compound & symmetry & functional & absorption of a small sphere in water (400 to 700 nm) [μm²/μm³] & absorption of a small sphere in water (700 to 1350 nm) [μm²/μm³] \\
\hline
ZrPSe & Immm, no. 71 & r²SCAN & 6.8 & 5.8 \\
TiTaNbRh & F-43m & r²SCAN & 10 & 2.9 \\